Within r²SCAN, the AuGa(11-20) surface (P6₃/mmc) (5.8 Å thick film) is found to have a mean density of states in a window of roughly ±0.2 eV centred on EF of 0.444 states/eV per atom.
Cd₂SnGeAs₄ (I-42m) was studied in HSE06, where its mean density of states in a window of roughly ±0.2 eV centred on EF equals 0.017 states/eV per atom.